ordered Zn0.5Cd0.5TiO3 [R3, #146], neutral v(Zn), 40-atom cell, chemical potentials of the pure elements; DFT (r2SCAN); formation energy E_f 6.44 eV
Cs2PbO3 [Cmcm, #63], neutral Cs(i), 36-atom cell, chemical potentials of the pure elements; DFT (PBEsol) (remark: doubtful); formation energy E_f 1.17 eV
WSSe, neutral S(W) in a sheet, 36-atom cell, chemical potentials of the pure elements; DFT (r2SCAN); formation energy E_f 5.58 eV
Ru2CoAl3 [Cmmm], neutral Ru vacancy, 24-atom cell, from the pure elements; r2SCAN+rVV10; formation energy E_f 1.77 eV
BiSb3SeTe5 [Cm], neutral Sb interstitial, 30-atom cell, from the pure elements; PBE+D3 (remark: doubtful: it includes the strain energy of another functional's geometry); formation energy E_f 2.47 eV
Ti3ZrO8 [Pmm2], neutral Zr vacancy, 48-atom cell, from the pure elements; DFT (PBEsol); formation energy E_f 13.32 eV
2H-molybdenum(IV) selenide, neutral v(Mo), supercell of 24 atoms, under molybdenum-rich conditions; vdW-DF-cx (remark: doubtful: it includes the strain energy of another functional's geometry); formation energy E_f 5.24 eV
ordered In0.25Ga0.25Al0.5P [Pm, #6], neutral In(i), 32-atom cell, chemical potentials of the pure elements; LAK (remark: doubtful: it includes the strain energy of another functional's geometry); formation energy E_f 4.61 eV
ordered MoS0.25Se1.75 [P3m1, #156], neutral v(Se) (site 1 of 7), 36-atom cell, chemical potentials of the pure elements; DFT (LDA) (remark: doubtful: it includes the strain energy of another functional's geometry); formation energy E_f 3.35 eV
InGaAl5As7 [P1, #1], neutral v(As) (site 3 of 7), 28-atom cell, chemical potentials of the pure elements; MACE-MPA-0 (machine-learned potential); formation energy E_f 2.27 eV
copper monoxide (CuO) [P4_2/mmc, #131], neutral v(O), supercell of 32 atoms, under copper-rich conditions; DFT (PBEsol); formation energy E_f 0.86 eV
NiCo2S4 [I41/amd], neutral S vacancy, 28-atom cell, from the pure elements; MACE-MPA-0 (machine-learned potential); formation energy E_f 1.98 eV
PbGe11 [P3m1, #156], neutral v(Ge) (site 5 of 11), supercell of 48 atoms, under germanium-rich conditions; TPSS (remark: doubtful: it includes the strain energy of another functional's geometry); formation energy E_f 1.80 eV
Hf2Zr3MoN6 [Pm], neutral O interstitial, 24-atom cell, from the pure elements; DFT (PBEsol); formation energy E_f -0.72 eV
2H-tantalum disulphide, neutral H(i), supercell of 24 atoms, under tantalum-rich conditions; MACE-MPA-0 (machine-learned potential) (remark: doubtful: it includes the strain energy of another functional's geometry); formation energy E_f -0.20 eV
alpha-zirconium [P6_3/mmc, #194], neutral H(i), 36-atom cell, chemical potentials of the pure elements; DFT (PBE) (remark: doubtful: it includes the strain energy of another functional's geometry); formation energy E_f -0.36 eV